DFT (r2SCAN) predicts that FeNiCuGe2 (Pmma) (remark: metallic, and in good metals electrons carry most of the heat) has a Pugh's ratio B/G of 1.87, a longitudinal sound velocity v_L of 5.39 km/s, a shear-wave speed c_s of 3.01 km/s, a v_m of 3.35 km/s, a Debye characteristic temperature of 423 K and a glass limit of κ_lat of 1.1 W m⁻¹ K⁻¹. DFT (r2SCAN) predicts that Y2Ni3PdAs4 (P-4m2) (remark: metallic, and in good metals electrons carry most of the heat) has a Pugh's ratio B/G of 3.04, a longitudinal sound velocity v_L of 4.97 km/s, a shear-wave speed c_s of 2.38 km/s, a v_m of 2.68 km/s, a Debye characteristic temperature of 313 K and a glass limit of κ_lat of 0.83 W m⁻¹ K⁻¹.